Simulation summary

CoSb₂O₆ (P3̄1m)
functional: r²SCAN+U
net moment: 0.00 μB/atom

PbBr₂ (I4₁/amd)
functional: DFT-r2SCAN
net moment: 0.00 μB/atom

NaTlI₂ (I4/mcm)
functional: DFT (LDA)
net moment: 0.00 μB/atom

zinc-blende ZnS (F-43m)
functional: DFT-HSE06
net moment: 0.00 μB/atom

Cs₂HgS₂ (Pbam)
functional: r²SCAN+rVV10
net moment: 0.00 μB/atom

Tl₂SrO₂ (R3̄m)
functional: DFT-HSE06
net moment: 0.00 μB/atom

Cs₃Sb₂I₉ (R3m)
functional: r²SCAN+rVV10
net moment: 0.00 μB/atom

Pb₃(BO₃)F₃ (P1)
functional: DFT-r2SCAN
net moment: 0.00 μB/atom

NaCaTi₂VSiO₁₀ (C2)
functional: DFT-r2SCAN
net moment: 0.00 μB/atom

Be₂TiN₂ (P3̄m1)
functional: r²SCAN+rVV10
net moment: 0.00 μB/atom

CaNi₂B₂ (I4/mmm)
functional: DFT-r2SCAN
net moment: 0.08 μB/atom

Li2CuCoO4 (R-3m)
functional: r²SCAN+U
remark: the magnetic order is undecided
net moment: 0.25 μB/atom

Cs₂MgCl₄ (Pnma)
functional: r²SCAN+rVV10
net moment: 0.00 μB/atom

PbPtI₆ (C2/c)
functional: r²SCAN+rVV10
net moment: 0.00 μB/atom

Th₂CH₃ (P3̄m1)
functional: DFT-r2SCAN
net moment: 0.00 μB/atom

Li3H2F (Cmc21)
functional: DFT-r2SCAN
net moment: 0.00 μB/atom

TiMoH₃ (Cmme)
functional: DFT-r2SCAN
remark: the magnetic order is undecided
net moment: 0.04 μB/atom

BeUO4 (Cmcm)
functional: DFT-r2SCAN
net moment: 0.00 μB/atom

K3CaIrH6 (P312)
functional: DFT-r2SCAN
net moment: 0.00 μB/atom

Ba₃GeO (Pm3̄m)
functional: DFT-r2SCAN
net moment: 0.00 μB/atom

Sc₂Zr₃S₇ (C2/m)
functional: DFT-PBEsol
net moment: 0.00 μB/atom

Ir₂NbGa (I4/mmm)
functional: DFT-r2SCAN
net moment: 0.00 μB/atom

SrUO₄ (R3̄m)
functional: BEEF-vdW
net moment: 0.00 μB/atom

K₂TiNiH₆ (P3̄m1)
functional: r²SCAN+rVV10
net moment: 0.00 μB/atom

ordered Hf₀.₅Ti₀.₅O₂ (P2₁/c)
functional: DFT-r2SCAN
net moment: 0.00 μB/atom

Li₃Pb (Fm3̄m)
functional: DFT-r2SCAN
net moment: 0.00 μB/atom

CaCl₂F₈ (P4/nbm)
functional: DFT-r2SCAN
net moment: 0.00 μB/atom

Tl₂MgHfSe₄ (C2/c)
functional: r²SCAN+rVV10
net moment: 0.00 μB/atom

InSn₄ (Cmmm)
functional: DFT-r2SCAN
net moment: 0.00 μB/atom

LiYAu₂ (Fm3̄m)
functional: DFT-r2SCAN
net moment: 0.00 μB/atom

SrCu₂(BO₃)₂ (I4̄2m)
functional: DFT-r2SCAN
net moment: 0.00 μB/atom

InTeBr (P2₁/c)
functional: optB86b-vdW
net moment: 0.00 μB/atom